- low-density amorphous InGaZnO4 (4.75 g/cm³), In atom (bonded to 5 O at 2.08 to 2.18 Å), defect-free, quenched sample 8: r2SCAN with semicore states (remark: such values missed their lab check, which had only other elements; a learned potential made the glass) indium-115 quadrupolar coupling C_Q -163 MHz